GGA-PBE run on RuNiSi4 (P4/mmm), (101) surface, 6.4 Å film finished: γ_surf = 1.1 J m-2
vdW-DF-C09 run on In2O3 (Pbcn), (100) surface, 8.0 Å film (remark: doubtful: it includes the strain energy of another functional's geometry) finished: γ_surf = 1.4 J m-2
vdW-DF-cx run on (110)-oriented zinc blende gallium bismuthide surface, film 9.0 angstroms in thickness finished: γ_surf = 0.5 J m-2
LDA run on Ni (Fm-3m), (001) surface, 10.6 Å film (remark: doubtful: it includes the strain energy of another functional's geometry) finished: γ_surf = 3.1 J m-2; vs measured: Ni (Fm-3m): mean surface energy = 2.28 J/m²
r²SCAN run on (100)-oriented RuPt surface (Pmn2₁), film 6.8 angstroms in thickness finished: γ_surf = 2.6 J m-2
PET-OMat-S (machine-learned potential) run on (112̄0)-oriented CaGaGeH surface (P3m1), film 10.4 angstroms in thickness finished: γ_surf = 0.7 J m-2
WC run on (100)-oriented BaFe₂PAs surface (I4mm), film 7.7 angstroms in thickness (remark: doubtful: it includes the strain energy of another functional's geometry) finished: γ_surf = 1.7 J m-2
PET-OMAD-S (machine-learned potential) run on ScTlS2 (P63/mmc), (11-20) surface, 5.7 Å film finished: γ_surf = 0.7 J m-2
PBE+D3 run on (112̄0)-oriented CdSnPSb surface (R3m), film 8.7 angstroms in thickness (remark: doubtful: it includes the strain energy of another functional's geometry) finished: γ_surf = 0.6 J m-2
GGA-PBE run on (010)-oriented zirconium titanate surface (P2₁2₁2), film 10.3 angstroms in thickness finished: γ_surf = 1.0 J m-2
GGA-PBEsol run on (112̄0)-oriented CdZn₄Se₃Te₂ surface (R3m), film 8.3 angstroms in thickness finished: γ_surf = 0.3 J m-2
r²SCAN run on Zn2SeTe (P3m1), (11-20) surface, 8.4 Å film finished: γ_surf = 0.3 J m-2